Computed values

Within revM06, orthorhombic SrBa$_3$SbBr$_5$ in Imm2, orthorhombic (remark: doubtful: it includes the strain energy of another functional's geometry) is found to have an energy of mixing ΔE$_{mix}$ (reference states: Sr$_4$SbBr$_5$ and Ba$_4$SbBr$_5$, both in space group C2/m) of -14.74 meV atom⁻¹.